Formula  Space group  Theory  Mean distance from Zr to its 6 nearest neighbours [Å]
ordered Zr0.5Ti0.5O2  P2/c  PBEsol  2.071